Calculated properties

indium gallium oxide (amorphous, 2 In per 1 Ga), O atom (bonded to 2 In and 1 Ga at 1.80 to 2.23 Å), pristine, quenched model 4 | r2SCAN with semicore states (remark: such values missed their lab check; a learned potential made the glass) | electric quadrupole coupling constant C_Q of the O-17 nucleus -5.05 MHz
gallium zinc oxide (amorphous, 1 Ga per 5 Zn), O atom (bonded to 4 Zn at 1.94 to 2.06 Å) (the lower in coupling of 2 such), pristine, quenched model 4 | LAK on r2SCAN geometries (remark: such values missed their lab check; a learned potential made the glass; the sign means little, as η is near 1) | electric quadrupole coupling constant C_Q of the O-17 nucleus -2.80 MHz